Calculations on orthorhombic C₄H₆N₂S₂Sn (space group Pmmn, #59) (under 4 GPa) with HSE06+D3 yield a longest S bond length in the first coordination shell of 1.589 Å and a volume change of -18.12 %.
Calculations on HgCd2S2Se (space group I4mm) with HSE06 yield a calculated band gap Eg of 0.00 eV.
With HSE06, we obtain for orthorhombic ordered Ba₀.₅Sr₀.₅Al₂S₄ (space group C222, #21) ((100) biaxial strain, ε = -2%) a cell length a of 5.966 Å, a unit-cell parameter b of 10.56 Å, a unit-cell parameter c of 10.64 Å, a crystallographic density Dx of 2.921 g/cc, an average nearest-neighbor distance ⟨dNN⟩ of 2.373 Å and a distance from strontium to the closest atom in its first coordination shell of 3.088 Å.
With PBEsol+DMFT, we obtain for orthorhombic lithium rhodate(IV) (space group Immm, #71) (at the lattice parameters of Li₂TaO₃) a largest persistent d-electron local moment in the paramagnet of 0.444 Bohr magnetons, a maximum instantaneous local moment of a d shell of 1.390 Bohr magnetons and a quasiparticle mass enhancement 1/Z of 1.516.
With r²SCAN, we obtain for orthorhombic ordered Ba₀.₅Ca₀.₅ZnSn (space group Imm2, #44) (under 2 GPa) a density of states N(E) averaged over approximately EF ± 0.4 eV of 0.247 states/eV per atom.
Calculations on rhombohedral CuInSn₂O₆ (space group R3, #146) (uniaxially strained by +2% along [112̄0], zero transverse strain) with PBEsol yield a strain energy of 3.762 meV/atom and a tension-positive uniaxial stress of 5.144 GPa.
Calculations on rhombohedral Y₃Co₇Au₂ (space group R3̄m, #166) with r²SCAN yield a density of states N(E) averaged over approximately EF ± 0.4 eV of 0.789 states/eV per atom, a spin polarization around the Fermi energy of -50.32 % and a largest single-site spin moment (m_max) of 1.721 Bohr magnetons.
Calculations on orthorhombic Pb₃Hg₂S₄Te (space group Imm2, #44) with r²SCAN yield a me* of 0.49 mₑ.